{"formula": "KNiGa2(PO4)3·2H2O", "sg": "C2/c", "case": "(110) surface, ending in O over H, half a plane of O and P, from the bulk band edges", "xc": "HSE06 hybrid DFT", "E_vac − E_CBM [eV]": 2.6}
{"formula": "(1 0 1) CH3NH3AsO2·H2O surface", "sg": "P21", "case": "terminated by H (out of HN) over O, a half-occupied layer of H, 2 H, O, 2 H, HN and C, from the bulk band edges", "xc": "r²SCAN+rVV10", "E_vac − E_CBM [eV]": 0.5}
{"formula": "(1 0 0) beta-Na2CuP2O7 surface", "case": "terminated by Na over O, from the bulk band edges", "xc": "HSE06 hybrid DFT", "E_vac − E_CBM [eV]": 2.4}
{"formula": "Sc2VO4(AsO4)", "sg": "I-4m2", "case": "(1 0 0) slab, terminated by 2 O over Sc2VO4As, from the bulk band edges", "xc": "r2SCAN meta-GGA", "E_vac − E_CBM [eV]": 4.7}
{"formula": "germanium difluoride (GeF2)", "sg": "Pnma", "case": "(2 1 1) slab, terminated by a half-occupied layer of F over F, a half-occupied layer of Ge, a half-occupied layer of F and F, from the bulk band edges", "xc": "HSE06 hybrid DFT", "E_vac − E_CBM [eV]": 2.9}
{"formula": "(0 1 0) C30H28CuN8O6S2 surface", "sg": "P-1", "case": "terminated by S over C, N, H (out of H2N), Cu, C, HN (out of H2N) and C, from the bulk band edges", "xc": "HSE06 hybrid DFT", "E_vac − E_CBM [eV]": 4.6}
{"formula": "(01-12) Cs3Zr7BCl20 surface", "sg": "R-3c", "case": "terminated by 2 Cl over Zr, from the bulk band edges", "xc": "r²SCAN+rVV10", "E_vac − E_CBM [eV]": 3.5}
{"formula": "(1 0 1) Sr2MgRhO6 surface", "sg": "I4/m", "case": "terminated by a half-occupied layer of Mg over O, from the bulk band edges", "xc": "r2SCAN meta-GGA", "E_vac − E_CBM [eV]": 4.2}
{"formula": "(1 0 0) GaRuSbO6 surface", "sg": "P42nm", "case": "terminated by 3 O over GaRuSb, from the bulk band edges", "xc": "r2SCAN meta-GGA", "E_vac − E_CBM [eV]": 6.2}
{"formula": "(1 0 0) Bi3PS3 surface", "sg": "P21/m", "case": "terminated by S over Bi, from the bulk band edges", "xc": "r²SCAN+rVV10", "E_vac − E_CBM [eV]": 4.6}
{"formula": "HoNbO4", "sg": "C2/c", "case": "(010) surface, ending in 2 O over Ho, from the bulk band edges", "xc": "r2SCAN meta-GGA", "remark": "4f levels left out", "E_vac − E_CBM [eV]": 3.6}
{"formula": "(1 0 -1) double perovskite Sr2CaIrO6 surface", "case": "terminated by O over O, from the bulk band edges", "xc": "HSE06 hybrid DFT", "E_vac − E_CBM [eV]": 4.5}
{"formula": "(1 1 0) Al2SiTe surface", "sg": "I-42d", "case": "terminated by Al over SiTe, from the bulk band edges", "xc": "HSE06 hybrid DFT", "E_vac − E_CBM [eV]": 3.8}
{"formula": "(2 1 0) inverse perovskite Ca3SnO surface", "case": "terminated by Ca2O over CaSn, from the bulk band edges", "xc": "r2SCAN meta-GGA", "E_vac − E_CBM [eV]": 2.3}
{"formula": "(0 0 1) chalcostibite copper antimony disulfide surface", "sg": "Pnma", "case": "terminated by Sb over S, from the bulk band edges", "xc": "r²SCAN+rVV10", "E_vac − E_CBM [eV]": 3.5, "expt.": "CuSbS2 (Pnma): electron affinity = 3.43 eV (XPS)"}
{"formula": "(0 0 1) Ba2Cu2ThS5 surface", "sg": "C2/m", "case": "terminated by S over Th, from the bulk band edges", "xc": "r2SCAN meta-GGA", "E_vac − E_CBM [eV]": 3.3}
{"formula": "calcite-type InBO3", "sg": "R-3c", "case": "(10-17) surface, ending in half a plane of InO2 over BO, from the bulk band edges", "xc": "r2SCAN meta-GGA", "E_vac − E_CBM [eV]": 4.0}
{"formula": "MnAl2O4 spinel", "sg": "Fd-3m", "case": "(110) surface, ending in half a plane of Al over O, from the bulk band edges", "xc": "r²SCAN+U", "E_vac − E_CBM [eV]": 2.0}
{"formula": "BaSr3S4", "sg": "P4/mmm", "case": "(001) surface, ending in BaS over SrS, from the bulk band edges", "xc": "r²SCAN+rVV10", "E_vac − E_CBM [eV]": 1.6}
{"formula": "strontium pyrotantalate (Sr2Ta2O7)", "sg": "Cmcm", "case": "(1 1 0) slab, terminated by SrO over O, from the bulk band edges", "xc": "HSE06 hybrid DFT", "E_vac − E_CBM [eV]": 1.8}
{"formula": "Ba2TeSe5", "sg": "Cm", "case": "(001) surface, ending in Te over BaSe2, from the bulk band edges", "xc": "r²SCAN+rVV10", "E_vac − E_CBM [eV]": 3.7}
{"formula": "(1 0 2) Sc2GeS4 surface", "sg": "Pnma", "case": "terminated by Ge over 2 S, from the bulk band edges", "xc": "HSE06 hybrid DFT", "E_vac − E_CBM [eV]": 4.4}
{"formula": "(1 0 0) Sr2P2S6 surface", "sg": "P21/c", "case": "terminated by S over S and Sr, from the bulk band edges", "xc": "r2SCAN meta-GGA", "E_vac − E_CBM [eV]": 2.5}
{"formula": "(1 1 0) NiScON surface", "sg": "P4/mmm", "case": "terminated by NiScON over NiScON, from the bulk band edges", "xc": "HSE06 hybrid DFT", "E_vac − E_CBM [eV]": 2.2}